In$_2$B$_4$SbAs$_5$ in Cm / PET-OMAD-S (machine-learned potential) / volume 18.7 Å³ per atom